Within optB88-vdW//rev-vdW-DF2, SiF* → F* + Si* on the Si-terminated (110) surface of Mo5Si3 (remark: not checked against measurements) is found to have a surface reaction energy ΔE, each adsorbate in its own cell of 0.55 eV.